Compound, Space group, System, Method, Remark, Electron affinity [eV]
monoclinic Hf2N2O, P21/m, "(010) slab, 3.4 Å film", BEEF-vdW, -, 2.85
KIrS2, -, "(11-20) film, about 11 Å thick (on the ordered crystal's own axes), with Cs for the outermost K", PBEsol, -, 2.34
YBiO4, P2/c, "(001) surface, 8.2 Å film", HSE06, -, 5.50
monoclinic Sn5BaTe6, C2/m, "(010) slab, 20.4 Å film", sX-LDA, -, 4.58
CoCl3, -, sheet, LDA, -, 5.65
rhombohedral ReSc6O12, R-3, "(10-11) slab, 11.7 Å film", PBEsol, -, 4.58
Th2S2SeH2, -, "Ce substituting for Th in a sheet, 25% Ce", r2SCAN+D4, doubtful, 6.20
tetragonal IrCs2Cl4Br2, I4/mmm, "(100) slab, 11.1 Å film", HSE06, "doubtful: the cells may be in different spin or electronic states, so their differences needn't come from the stated change", 6.12
orthorhombic MoWS4, Cmm2, "sheet, 1 layer", r2SCAN+D3(BJ), -, 4.20
Sr4SbTe2Cl, I4/mmm, "(100) surface, 6.5 Å film", HSE06, -, 2.13
orthorhombic Hg2SeTe, Pmn21, "(100) slab, 6.7 Å film", mBEEF, -, 4.57
TlInF3, C2/m, "(110) surface, 12.5 Å film", PBEsol, -, 3.57
trigonal IrNaRb2Cl6, P-3m1, "(11-20) slab, 10.5 Å film", BLYP, -, 3.22
InSb5Se4Te5, -, sheet, HSE06, doubtful, 4.36
hexagonal ZnKP, P-6m2, "(11-20) slab, 10.1 Å film", r2SCAN+rVV10, -, 2.42
tetragonal CdBeO2, I-42d, "(110) slab, 9.8 Å film", HSE06, -, 3.58
monoclinic CdAuKS2, P2/c, "(010) slab, 5.3 Å film", vdW-DF-C09, -, 2.71
monoclinic AlNaSe2, C2/c, "(010) slab, 13.2 Å film", HSE06, -, 2.84
rhombohedral GdNaSe2, R-3m, "(11-20) slab, 4.1 Å film", PBEsol, -, 3.62
monoclinic Li3Cs2Br5, C2/m, "(010) slab, 4.3 Å film", SOGGA, -, 1.83
MnInI3, -, "(110) film, about 8 Å thick (on the ordered crystal's own axes)", LDA, not the ground state, 4.44
cubic PbTe2, Pa-3, "(001) slab, 15.3 Å film", WC, -, 3.63
tetragonal TlAgI2, I4/mcm, "(100) slab, 8.2 Å film", PBEsol, -, 4.29
orthorhombic SiSn, Pmna, "(100) slab, 8.3 Å film, hydrogen-capped", HSE06, -, 3.57
InAl4P3Sb2, R3m, "(11-20) surface, 6.2 Å film", WC, -, 4.79
rhombohedral LaSrAsS, R3m, "(11-20) slab, 8.6 Å film", SCAN, -, 2.58
weissbergite (TlSbS2), P-1, "(001) slab, 11.2 Å film", HSE06, -, 3.31
SrScCuSeTe2, Cmcm, "(110) surface, 7.9 Å film", TM, -, 3.63
orthorhombic ZnBaO2, Pnma, "(100) slab, 14.9 Å film", r2SCAN+SOC, -, 1.39
orthorhombic ZnSi2O5, Cmcm, "(001) slab, 4.9 Å film", HSE06, -, 3.77
monoclinic Ga3InTe2Se2, Cm, "sheet, 1 layer", MS0, doubtful, 4.32
rhombohedral CrCuS2, R3m, "(11-20) slab, 6.9 Å film", SCAN, -, 4.80